DFT results

| Formula | Space group | System | Theory | Remark | N(E) within ~0.2 eV of E_F [states/eV per atom] |
|---|---|---|---|---|---|
| Pd2AgSb | - | (110) film, about 9 Å thick (on the ordered crystal's own axes) | BLYP | doubtful | 0.464 |
| Nb3MoRu intermetallic | Cmcm, no. 63 | (110) surface, 8.7 Å film | GGA-PBEsol | - | 0.817 |
| MgRh3In2 intermetallic | P-3m1, no. 164 | (10-10) surface, 7.7 Å film | r²SCAN+D3(BJ)-ATM | - | 0.413 |
| Ti2MoGe2Si4 | - | thin film exposing the (001) face, about 13 Å thick (on the ordered crystal's own axes), with Ni for the outermost Si | GGA-PBEsol | - | 0.874 |